Simulation summary

With r²SCAN, we obtain for Sr3CaMg3 (space group Cmmm) a ħω_p of 3.41 eV, a vF,rms of 4.73 ×10⁵ m/s, an interconnect figure of merit ρλ of 21.3 ×10⁻¹⁶ Ω m², a minimum unscreened plasma frequency of 3.38 eV, an ωp,max of 3.45 eV and a ρλ along the most favorable axis of 20.6 ×10⁻¹⁶ Ω m².
With r²SCAN, we obtain for orthorhombic Ta2MnB2 (space group Immm) a N(EF) of 0.45 per eV per atom.
With r²SCAN, we obtain for hexagonal Hf4AuAlC2 (space group P-6m2) a number of 2p electrons per carbon atom in filled states of 3.3 and a normalized first moment of the occupied C 2p projected density of states about EF of -3.47 eV.
Calculations on trigonal K3ZnNi2F9 (space group P-3m1) with r2SCAN+U shifted to the HSE06 gap yield a long-wavelength refractive index of 1.50, a high-frequency dielectric constant ε∞ of 2.26, a n(589 nm) of 1.51, a birefringence in the long-wavelength limit of 0.001, a birefringence at 589 nm of 0.001 and an Abbe number (νd) of 75.
Calculations on BaYGa3O7 (space group Cmm2) with r²SCAN yield a ΔE_hull of 34 meV/atom, a cohesive energy of 5.54 eV/atom and a density of 5.27 g/cm3.
Calculations on orthorhombic Hf3Bi (space group Cmcm) with r²SCAN yield a principal component of the electric field gradient at the bismuth site of -25.1 ×10²¹ V/m², an EFG asymmetry (Bi) of 0.96, a modulus of the bismuth nuclear quadrupole coupling e²Qq/h of 256 MHz and a max. NQR freq. (Bi) of 39.3 MHz.
With r2SCAN+U, we obtain for monoclinic HgMn4Cl8 (space group C2/m) a number of 5d electrons per mercury atom in filled states of 10, an occupied Hg 5d band center relative to the valence band maximum of -4.29 eV, a number of 3d electrons per manganese atom in filled states of 5.2, an occupied Mn 3d band center relative to the valence band maximum of -4.35 eV, a number of 3p electrons per chlorine atom in filled states of 5.6 and an occupied Cl 3p band center relative to the valence band maximum of -4.05 eV.
With r²SCAN, we obtain for CoSn2 (space group Fm-3m) (remark: metallic, and in good metals electrons carry most of the heat) a Pugh ratio (K/G) of 2.39, a longitudinal wave velocity of 4.37 km/s, a shear wave velocity of 2.26 km/s, an average sound speed v_avg of 2.53 km/s, a θ_Debye of 281 K and a κL,min of 0.69 W m⁻¹ K⁻¹.